DFT results

r2SCAN run on ScTi2Sn [Cmcm, #63] finished: mean Bader effective charge QB of Sc = 1.47 e, mean Bader effective charge QB of Sn = -2.06 e
r2SCAN+rVV10 run on KNa2PrCl6 [R3, #146] finished: effective mass of electrons in the (001) plane = 8.9 mₑ, effective electron mass in the c direction = 16 mₑ
r2SCAN run on Sc3InP [Pm-3m] finished: average Bader volume of Sc = 13.6 Å^3, average Bader volume of In = 46.6 Å^3, average Bader volume of P = 29.1 Å^3
r2SCAN+rVV10 run on Tl2HgThBr6 [R3, #146] finished: nearest-neighbour bond length d(Th–Br) = 2.84 Å, nearest-neighbour bond length d(Tl–Br) = 3.23 Å, nearest-neighbour bond length d(Tl–Hg) = 3.43 Å
r2SCAN run on VCuSb [I4/mmm, #139] finished: plasma energy ħω_p = 4.30 eV, RMS Fermi velocity = 4.90 ×10⁵ m/s, ρ0 × λ = 13.8 ×10⁻¹⁶ Ω m², ħω_p,min = 2.47 eV, maximum Drude plasma frequency = 4.97 eV, resistivity × MFP along the best axis = 10.6 ×10⁻¹⁶ Ω m²
r2SCAN run on YSn2 [Cmmm, #65] finished: worst-axis ρ0λ = 23.9 ×10⁻¹⁶ Ω m²
r2SCAN+U+rVV10 run on MoOF [P3m1, #156] finished: ΔEf = -2.1 eV/atom
r2SCAN+rVV10 shifted to the HSE06 gap run on TlPuGeS4 [P-1, #2] finished: refractive index extrapolated to infinite wavelength = 2.38, high-frequency dielectric constant ε∞ = 5.65, refractive index n (λ = 589 nm) = 2.50, zero-frequency electronic birefringence Δn(0) = 0.099, Δn(589 nm) = 0.118, direct optical absorption onset E_onset at 1 μm⁻¹ = 2.56 eV
r2SCAN run on O3-type NaCrS2 [R-3m] finished: ratio of bulk to shear moduli (K/G) = 1.51, longitudinal speed of sound = 6.19 km/s, transverse speed of sound = 3.67 km/s, vm = 4.06 km/s, TD = 463 K, amorphous limit of the lattice thermal conductivity = 1.1 W/mK
r2SCAN run on Mg2In4Ga [P1] finished: plasma energy ħω_p = 6.18 eV, RMS Fermi velocity = 9.45 ×10⁵ m/s, ρ0 × λ = 12.9 ×10⁻¹⁶ Ω m², ħω_p,min = 5.75 eV, maximum Drude plasma frequency = 6.45 eV, resistivity × MFP along the best axis = 12.2 ×10⁻¹⁶ Ω m²
r2SCAN+rVV10 run on K2LiCdBr5 [Cmc21, #36] finished: electron m* (∥ a) = 0.36 mₑ, electron effective mass along the b axis = 0.44 mₑ, effective electron mass in the c direction = 0.52 mₑ
r2SCAN run on Zn4NiSe5 [P1, #1] finished: electron DOS effective mass = 3.3 mₑ, 300 K effective density of conduction-band states NC = 1.5e+20 cm⁻³, energy distance to the next-lowest conduction band with the same spin orientation = 0.08 eV, hole eff. mass = 0.41 mₑ, density of states effective mass of holes = 0.70 mₑ, 300 K effective density of valence-band states NV = 1.5e+19 cm⁻³
r2SCAN run on Mg2FeRh3 [P4/mmm, #123] finished: bare conduction-electron plasma energy Ep = 5.15 eV, minimum Drude plasma frequency over polarization directions = 2.88 eV, lowest bulk plasmon energy = 15.38 eV, negative of the ratio of the real to the imaginary part of the permittivity at 633 nm = 0.17, solar-weighted absorptance of an optically thick sample = 38 %, visible light transmission (VLT) through a 10 nm film = 22 %
r2SCAN run on Ta4Nb4Rh [I4/mmm, #139] (remark: metallic, and in good metals electrons carry most of the heat) finished: ratio of bulk to shear moduli (K/G) = 3.23, longitudinal speed of sound = 4.77 km/s, transverse speed of sound = 2.23 km/s, vm = 2.51 km/s, TD = 289 K, amorphous limit of the lattice thermal conductivity = 0.77 W/mK
r2SCAN run on Sc2Rh4GaGe [P4/mmm, #123] finished: worst-axis ρ0λ = 28.1 ×10⁻¹⁶ Ω m²
r2SCAN+U run on NiMnV4O12 [C2, #5] finished: conduction-band effective mass = 5.90 mₑ
r2SCAN run on Sr2ErBiO6 [P21/c, #14] (remark: 4f levels left out) finished: energy above hull (E_hull) = 0.0 meV per atom, ρ = 7.34 g/cc, ΔHf (incl. SOC) = -2.659 eV/atom
r2SCAN+rVV10 run on C13H13N3O5 [P-1] finished: effective mass of holes at an angle of 7° to [11−1] = 4.8 mₑ, mh* (23° from a*) = 6.3 mₑ
r2SCAN run on NaZn(BH4)3 [P21/c] finished: calculated band-gap energy = 6.2 eV
r2SCAN+U run on Mg14ZnVO16 [Pmmm, #47] finished: energy above hull (E_hull) = 26 meV per atom, ρ = 3.94 g/cc
r2SCAN run on ZrFe5P3 [Pnma, #62] finished: ΔEf = -0.6 eV/atom
r2SCAN run on La3Mn2N6 [I4/mmm] finished: magnetic moment = 0.0 μ_B/atom
r2SCAN run on YSiBO5 [P3121] finished: bulk elastic modulus = 159 GPa
r2SCAN+U run on Na3Mn3GeO8 [C2/m] finished: n(Mn 3d) per atom summed over filled states = 4.9, Mn 3d-band center vs. VBM (occupied states) = -3.70 eV, n(Ge 4s) per atom summed over filled states = 0.6, Ge 4s-band center vs. VBM (occupied states) = -7.88 eV, n(Ge 4p) per atom summed over filled states = 0.9, Ge 4p-band center vs. VBM (occupied states) = -5.19 eV